Simulation summary

Formula; Symmetry; Case; Theory; Remark; Isotropic ²⁹Si hyperfine coupling a [MHz]; Axial ²⁹Si hyperfine coupling b (A∥ = a + 2b) [MHz]
α-quartz silica; -; pair made of sulfur replacing oxygen and hafnium replacing silicon, charge +3, spin 1/2, about C1 symmetry, nucleus: Si with 3 O at 1.59 Å and 1 S at 2.34 Å, 2.34 Å from the atom with the most spin; HSE; the isotropic part lacks core polarization; 20.0; 0.70
ZrSiO4; I41/amd; F on O's site next to a vacancy of O, charge -2, spin 1/2, about Cs symmetry, nucleus: Si with 2 O at 1.73 Å and 1 Zr at 2.52 Å, 2.52 Å from the atom with the most spin; PBEsol on HSE06 geometries; the isotropic part lacks core polarization; 56.8; -14.0
β-silicon nitride; -; silver replacing silicon, charge 0, spin 3/2, about Cs symmetry, nucleus: Si with 4 N at 1.72 to 1.73 Å, 1.73 Å from the atom with the most spin, the higher in axial coupling's size of 2 such; DD-PBE0 on HSE06 geometries; the isotropic part lacks core polarization; 8.46; -0.45
monoclinic ZrO2; P21/c; C on O's site next to Si on Zr's site, charge +3, spin 1/2, on the O site with 3 Zr at a mean 2.09 Å, about C1 symmetry, nucleus: Si with 4 O at 1.71 to 1.84 Å and 1 C at 1.85 Å, part of the defect, 1.85 Å from the atom with the most spin; HSE; the isotropic part lacks core polarization; -55.0; -5.52
4H-silicon carbide; P6_3mc, no. 186; pair made of a hydrogen interstitial defect and vanadium replacing silicon, 4H polytype, charge 0, spin 1, on the quasi-cubic site of Si, about Cs symmetry, nucleus: Si with 4 C at 1.84 to 1.93 Å, 2.73 Å from the atom with the most spin, mean of 2 alike; PBEsol on HSE06 geometries; the isotropic part lacks core polarization; -21.7; -0.85
HfSiO4 (hafnium silicate); I4_1/amd, no. 141; copper replacing hafnium, charge +1, spin 2, about C1 symmetry, nucleus: Si with 4 O at 1.60 to 1.71 Å, 4.11 Å from the atom with the most spin; DD-PBE0 on HSE06 geometries; "a lower, rearranged state exists; the isotropic part lacks core polarization"; 7.37; -0.36
HfZrO4; Pc; Sc on Hf's site next to Si on Hf's site, polar orthorhombic phase, Hf and Zr in alternate (001) planes, charge 0, spin 1/2, about C1 symmetry, nucleus: Si with 6 O at 1.76 to 1.88 Å, part of the defect, 1.76 Å from the atom with the most spin; r2SCAN on HSE06 geometries; "a lower, rearranged state exists; the isotropic part lacks core polarization"; 31.2; -0.54
diamond cubic silicon; -; pair made of a single vacancy and a tellurium substitutional, charge 0, spin 1, about C3v symmetry, nucleus: Si with 4 Si at 2.36 Å, 3.95 Å from the atom with the most spin, mean of 3 alike; r2SCAN on HSE06 geometries; "the ground state is unsure; the isotropic part lacks core polarization"; -9.40; -1.52
sinoite (disilicon dinitride oxide); -; nickel replacing silicon, charge -1, spin 3/2, about C1 symmetry, nucleus: Si with 1 O at 1.59 Å and 3 N at 1.73 to 1.74 Å, 3.15 Å from the atom with the most spin; HSE; the isotropic part lacks core polarization; -4.70; -1.01
zinc-blende SiGe; F-43m; Ag on Si's site, an ordered alloy, charge +1, spin 1, about Cs symmetry, nucleus: Si with 4 Ge at 2.37 to 2.40 Å, 4.72 Å from the atom with the most spin, mean of 2 alike; r2SCAN on HSE06 geometries; the isotropic part lacks core polarization; -4.41; -2.00